First-principles data

| crystal | space group | case | theory | remark | result |
|---|---|---|---|---|---|
| titanium monosulfide | #187 | tungsten-for-titanium substitution (W_Ti), 1 in 18 | GFN1-xTB (tight binding) | doubtful: it relaxed to a cell whose proportions differ from the given one's by over 8% | average DOS within approximately ±0.4 eV of the Fermi level 2.595 states/eV per atom |
| Y3Sc5N8 | Pm | - | DFT-r2SCAN | - | cell parameter a 5.703 Å; lattice parameter b 3.291 Å; unit cell dimension c 10.91 Å |
| Co4YBaP4 | #123 | (101) slab, 14.1 Å film | DFT-HSE06 | - | computed band gap Eg 0.0 eV |
| Sn2In3Au3 | #25 | (110) slab, 7.1 Å film | WC | - | electron work function 4.4 eV |